DFT results

At the harmonic transition-state theory on rev-vdW-DF2 level, the reaction Al(CH3CH(CH2)CH3)2(Cp)* → Al(CH3CH(CH2)CH3)(Cp)* + CH3CH(CH2)CH3* on Al/Cu-terminated θ-CuAl2(101) (remark: this method missed its lab check on barriers) shows a log10 of the rate constant of the forward reaction in s⁻¹ at 200 °C of 8.0, a log10 of the rate constant of the forward reaction in s⁻¹ at 300 °C of 8.8, a log10 of the rate constant of the forward reaction in s⁻¹ at 400 °C of 9.3, a log10 of the reverse rate constant in s⁻¹ at 300 °C, per site at unit coverages of 6.8 and a reactive sticking coefficient at 300 °C (log10) of 0.0. According to harmonic transition-state theory on optB88-vdW//rev-vdW-DF2, NiCl2(ad) → NiCl(ad) + Cl(ad) on Al/Ni-terminated NiAl(110) precovered with 22.4 × 10¹⁴ Ni atoms/cm² (A = 0.94 nm²) (remark: the same calculation in rev-vdW-DF2 missed its lab check on clean surfaces' barriers; the surface itself rearranges; the layer rearranges into a higher form than its reference, and a lower one may exist; an adsorbed state may be short-lived; the saddle has no imaginary mode on a rigid slab; the program warned about an electronic state; the saddle is mainly another motion than the bond's breaking) has a log10 of the rate constant of the forward reaction in s⁻¹ at 200 °C of 8.5, a log10 of the rate constant of the forward reaction in s⁻¹ at 300 °C of 9.2 and a log10 of the rate constant of the forward reaction in s⁻¹ at 400 °C of 9.6. At the harmonic transition-state theory on optB88-vdW//rev-vdW-DF2 level, the surface reaction CH3CH(CH3)NCHCHNC(CH3)CH3(ads) + O(ads) → CH3CH(CH3)NCHCNC(CH3)CH3(ads) + OH(ads) on Ni(111) (remark: the same calculation in rev-vdW-DF2 missed its lab check on barriers) shows a log10 k_fwd (s⁻¹ per site, unit coverages) at 200 °C of 3.6, a log10 k_fwd (s⁻¹ per site, unit coverages) at 300 °C of 5.3, a log10 k_fwd (s⁻¹ per site, unit coverages) at 400 °C of 6.6 and a log10 of the reverse rate constant in s⁻¹ at 300 °C, per site at unit coverages of 4.7. At the harmonic transition-state theory on rev-vdW-DF2 level, OH* + * → H* + O* on Hf/N-terminated HfN(100), with * a surface site (remark: this method missed its lab check on barriers; the barrier may be too low, as DFT didn't follow the whole path) shows a log10 of the rate constant of the forward reaction in s⁻¹ at 200 °C of -3.1, a log10 of the rate constant of the forward reaction in s⁻¹ at 300 °C of -0.6, a log10 of the rate constant of the forward reaction in s⁻¹ at 400 °C of 1.2 and a log10 of the reverse rate constant in s⁻¹ at 300 °C, per site at unit coverages of 1.0. At the harmonic transition-state theory on rev-vdW-DF2 level, the reaction HCHO* → CH2* + O* on Rh(111) precovered with 1.9 (EtCp) per nm² (1.57 nm² cell) (remark: this method missed its lab check on clean surfaces' barriers) shows a log10 of the rate constant of the forward reaction in s⁻¹ at 200 °C of 2.4, a log10 of the rate constant of the forward reaction in s⁻¹ at 300 °C of 4.3, a log10 of the rate constant of the forward reaction in s⁻¹ at 400 °C of 5.6 and a log10 of the reverse rate constant in s⁻¹ at 300 °C, per site at unit coverages of 1.8. At the harmonic transition-state theory on RPBE//rev-vdW-DF2 level, the reaction Al(CH3)3Br* → Al(CH3)2Br* + CH3* on Al-terminated D023-ZrAl3(110) (remark: further bonds break past the saddle) shows a log10 of the rate constant of the forward reaction in s⁻¹ at 200 °C of 8.4, a log10 of the rate constant of the forward reaction in s⁻¹ at 300 °C of 9.1, a log10 of the rate constant of the forward reaction in s⁻¹ at 400 °C of 9.5 and a log10 of the reverse rate constant in s⁻¹ at 300 °C, per site at unit coverages of 6.7. At the harmonic transition-state theory on RPBE//rev-vdW-DF2 level, the surface reaction Rh(CH2CHCH2)(CO)2(ads) → Rh(CH2CHCH)(CO)2(ads) + H(ads) on Al/Rh-terminated RhAl(110) initially covered with CH3 at 5.9 per nm² (A = 1.01 nm²) (remark: the barrier may be too high, as the path starts above the reactants' lowest state; the layer rearranges into a higher form than its reference, and a lower one may exist; may be too fast, as any rise to the separated fragments isn't counted; the reactant is unbound in this method, so this means little) shows a log10 of the rate constant of the forward reaction in s⁻¹ at 200 °C of -4.9, a log10 of the rate constant of the forward reaction in s⁻¹ at 300 °C of -1.7 and a log10 of the rate constant of the forward reaction in s⁻¹ at 400 °C of 0.5. According to harmonic transition-state theory on r²SCAN+rVV10//rev-vdW-DF2, Mo(CH2CHCHCH2)3* → Mo(CH2CHCHCH2)2* + CH2CHCHCH2* on Mo(110) precovered with 11.4 O atoms/nm² (A = 1.75 nm²) (remark: the same calculation in rev-vdW-DF2 missed its lab check on clean surfaces' barriers; the layer has a lower arrangement that the search missed; the barrier may be far too high, as the path may not begin at the reactant's lowest pose; the layer rearranges into a higher form than its reference, and a lower one may exist; only an estimate, as no saddle converged; may be too fast, as any rise to the separated fragments isn't counted) has a log10 of the rate constant of the forward reaction in s⁻¹ at 200 °C of -7.1, a log10 of the rate constant of the forward reaction in s⁻¹ at 300 °C of -3.5 and a log10 of the rate constant of the forward reaction in s⁻¹ at 400 °C of -0.9.